Calculated properties

With DFT (LDA), we obtain for C15 Co2Zr an electronic density of states near the Fermi level (within about 0.2 eV) of 1.190 states/eV per atom.